DFT results

formula & system & theory & O-O distance in the transition state (breaking bond) [Å] & magnitude of the transition state's imaginary frequency (rigid slab) [cm-1] & net Bader charge on the adsorbate in the transition state [e] & zero-point correction to the forward barrier [eV] \\
\hline
the reaction O2* → 2 O* on Rh(111) precovered with 2.5 Me-amd per nm² & 1.57 nm² cell, Me-amd: N,N'-dimethylacetamidinate & rev-vdW-DF2 & 1.66 & 391 & -0.99 & -0.03 \\